Calculated properties

With rev-vdW-DF2, we obtain for CF3C(O)CC(CF3)O* on Ir(211) a shortest bond from adsorbate O to surface Ir of 2.02 Å, a shortest bond from adsorbate C to surface Ir of 2.00 Å, a longest O-C bond length within the adsorbate of 1.29 Å, a longest C-C bond length within the adsorbate of 1.54 Å and a longest C-F bond length within the adsorbate of 1.36 Å.